Calculations on monoclinic divanadium trioxide with r2SCAN+U shifted to the HSE06 gap yield a refractive index at long wavelengths of 2.45, an electronic permittivity of 5.98, a refractive index at 589 nm of 2.82, a birefringence at long wavelengths of 0.304, a birefringence at 589 nm of 0.793 and an onset of direct absorption at 1 per μm of 2.21 eV.

With r2SCAN meta-GGA, we obtain for AcCu2Al (space group R-3m) a mean Bader basin volume (Ac) of 28.7 Å³, a mean Bader basin volume (Cu) of 20.9 Å³ and a mean Bader basin volume (Al) of 14.2 Å³.

Calculations on La3ScSn2 (space group Immm) with r2SCAN meta-GGA yield a states at the Fermi level of 0.71 per eV per atom.

With r2SCAN+U+rVV10, we obtain for W4PCl11 (space group P1) a gap slope with pressure of -121 meV/GPa, a computed gap slope with log volume of 1.91 eV, a computed least direct gap slope with log volume of 1.82 eV, a log moment slope with log volume of 0.26 and a hydrostatic bulk modulus of 15.8 GPa.